First-principles data

When V₂Al₃AgO₁₀ [R3̄m, No. 166] is calculated with r²SCAN+rVV10, the bulk modulus is 99 GPa. We ran r2SCAN on lead tetraborate (PbB₄O₇) [Pmn2₁, No. 31] and found that its bulk modulus is 159 GPa.